First-principles data

Compound  Symmetry  Theory  Volume [Å³/atom]
InCuXeBr4  No. 147  r²SCAN+rVV10  31.2
MgCd2ZnTe4  I-4  DFT-r2SCAN  33.1
Mo3ZrB2C2  No. 38  DFT-r2SCAN  11.0
AlFe4La2Si3  No. 38  DFT-r2SCAN  17.8